Calculated properties

According to r²SCAN, AsIn3PSb (space group #44) has a formation energy per atom of -0.30 eV atom⁻¹.
At the GGA-PBE level, HfMoN2 (space group P-6m2) shows a formation energy per atom of -0.86 eV atom⁻¹.